Calculated properties

rev-vdW-DF2 run on the reaction SiH2F2* → SiHF2* + H* on Si-terminated TaSi2(10-12) finished: silicon-hydrogen distance in the activated complex (bond being broken) = 2.10 Å, modulus of the imaginary harmonic frequency of the transition structure on a rigid slab = 540 cm^-1, net adsorbate charge at the transition state from Bader analysis = -0.79 e, zero-point energy correction to the forward activation energy = -0.07 eV
GGA-PBEsol run on Ti-doped polar orthorhombic ZrO2 (Pca2₁) with Ti on 6.25% of cation sites, (001) film, -1% biaxial strain, Zr30Ti2O64 SQS cell, single domain, axis 1 = long axis, axis 3 ∥ P (fluorite reference) (remark: not checked against measurements) finished: effective d33 of a film clamped by its substrate, along the film normal = -3.73 pm/V